{"compound": "NbVGe2Sb2", "space_group": "P4mm", "system": "neutral Nb vacancy, 24-atom cell", "method": "r²SCAN", "DOS within ~0.4 eV of EF [states/eV per atom]": 0.355}
{"compound": "LaCuO3", "space_group": "#167", "system": "magnesium substitutional on lanthanum (Mg_La), 25% Mg doping", "method": "LDA", "DOS within ~0.4 eV of EF [states/eV per atom]": 0.303}
{"compound": "Hf3WAl8", "space_group": "#160", "system": "lead substitutional on aluminum (Pb_Al) (site 2 of 4), 1/32 substitution", "method": "GGA-PBEsol", "DOS within ~0.4 eV of EF [states/eV per atom]": 0.503}
{"compound": "NbCo2Cu", "space_group": "#225", "system": "neutral cobalt-on-niobium antisite (Co_Nb), supercell of 32 atoms", "method": "AM05", "DOS within ~0.4 eV of EF [states/eV per atom]": 0.824, "spin polarization around the Fermi energy [%]": -16.83, "net magnetic moment of the simulation cell (spin only) [μB]": 3.783, "maximum atom-resolved spin moment [μB]": 1.801}
{"compound": "FeIr2Rh", "space_group": "Pmm2", "system": "neutral Ir vacancy (next to 2 Fe, 6 Ir and 4 Rh), 32-atom cell", "method": "r²SCAN", "remark": "not the ground state", "DOS within ~0.4 eV of EF [states/eV per atom]": 0.954, "spin polarization around the Fermi energy [%]": -3.46, "net magnetic moment of the simulation cell (spin only) [μB]": 27.19, "maximum atom-resolved spin moment [μB]": 3.286}
{"compound": "TaW2CN2", "space_group": "P3m1", "system": "neutral W vacancy (next to 6 N), 24-atom cell", "method": "r²SCAN", "DOS within ~0.4 eV of EF [states/eV per atom]": 0.256}
{"compound": "Nb4Pd5", "space_group": "#139", "system": "neutral vacancy on the palladium sublattice (V_Pd) (next to 4 Nb and 8 Pd), supercell of 27 atoms", "method": "r2SCAN-L", "DOS within ~0.4 eV of EF [states/eV per atom]": 0.849}
{"compound": "Fe5Co3Pt8", "space_group": "#6", "system": "neutral vacancy on the platinum sublattice (V_Pt) (site 6 of 8), supercell of 32 atoms", "method": "r²SCAN", "DOS within ~0.4 eV of EF [states/eV per atom]": 0.589, "spin polarization around the Fermi energy [%]": -49.90, "net magnetic moment of the simulation cell (spin only) [μB]": 50.48, "maximum atom-resolved spin moment [μB]": 3.396}
{"compound": "Mg4PbP2As2", "space_group": "#123", "system": "neutral interstitial lead (Pb_i), supercell of 36 atoms", "method": "GGA-PBEsol", "DOS within ~0.4 eV of EF [states/eV per atom]": 0.409}
{"compound": "Zr5SnGe2", "space_group": "#69", "system": "zinc substitutional on tin (Zn_Sn), 1/4 substitution", "method": "HSE", "DOS within ~0.4 eV of EF [states/eV per atom]": 0.735}
{"compound": "V2Mo2S4Te3Se", "space_group": "#6", "method": "TM", "DOS within ~0.4 eV of EF [states/eV per atom]": 0.294, "spin polarization around the Fermi energy [%]": -36.20, "maximum atom-resolved spin moment [μB]": 0.847}
{"compound": "Ca2RhZn3", "space_group": "#166", "system": "neutral rhodium-on-calcium antisite (Rh_Ca), supercell of 24 atoms", "method": "r²SCAN", "DOS within ~0.4 eV of EF [states/eV per atom]": 0.482}
{"compound": "AuBiAs", "space_group": "P213", "method": "BEEF-vdW", "DOS within ~0.4 eV of EF [states/eV per atom]": 0.446}
{"compound": "L12 VRh3", "system": "tungsten substitutional on vanadium (W_V), 1/8 substitution", "method": "LDA", "DOS within ~0.4 eV of EF [states/eV per atom]": 0.763}
{"compound": "Nb4N5", "space_group": "#87", "method": "AM05", "DOS within ~0.4 eV of EF [states/eV per atom]": 0.235}
{"compound": "Ti3Ta3GeSi2", "space_group": "#189", "method": "r²SCAN", "DOS within ~0.4 eV of EF [states/eV per atom]": 0.740, "shear modulus (VRH average) [GPa]": 95.58, "VRH-averaged elastic modulus E [GPa]": 244.8, "elastic stiffness coefficient c11 [GPa]": 308.3, "elastic stiffness coefficient c12 [GPa]": 112.4, "elastic stiffness coefficient c13 [GPa]": 142.1}